Calculated properties

When the reaction Ru(Me-amd)2(CO)2* → Ru(CH3NC(CH3)NCH2)(Me-amd)(CO)2* + H* on Ru(0001) (Me-amd: N,N'-dimethylacetamidinate) is calculated with RPBE//rev-vdW-DF2 (remark: this method puts whole depositions too far uphill), the reaction energy with each species adsorbed separately is -1.03 eV.